Computed values

According to PBEsol, W4Mo(0001) (R-3m, #166) (film thickness 9.1 Å) has a density of states within about 0.2 eV of the Fermi energy of 0.719 states/eV per atom.
At the PBE+D4 level, CaLaCd2 (Fm-3m, #225) shows a density of states within about 0.2 eV of the Fermi energy of 0.690 states/eV per atom and an average vF of 4.722 10⁵ m/s.
According to PBE, Au4Cu(001) (C2/m, #12) (film thickness 11.7 Å) has a density of states within about 0.2 eV of the Fermi energy of 0.311 states/eV per atom.
According to PBE, Co2NiSi6(11-20) (P-3m1, #164) (film thickness 7.5 Å) has a density of states within about 0.2 eV of the Fermi energy of 0.526 states/eV per atom.
At the r2SCAN level, Ti2HfCN2(010) (Imm2, #44) (film thickness 8.7 Å) shows a density of states within about 0.2 eV of the Fermi energy of 0.277 states/eV per atom.
According to PBE, Zr3CN2(010) (Immm, #71) (film thickness 6.9 Å) has a density of states within about 0.2 eV of the Fermi energy of 0.299 states/eV per atom.
According to PBE, diniobium carbide(100) (Pnma, #62) (film thickness 10.9 Å) has a density of states within about 0.2 eV of the Fermi energy of 0.693 states/eV per atom.
At the PBE level, B20 chromium monosilicide shows a density of states within about 0.2 eV of the Fermi energy of 1.028 states/eV per atom, an electron spin polarization in an energy window around EF of 9.87 % and a maximum local spin moment of 0.422 μ_B.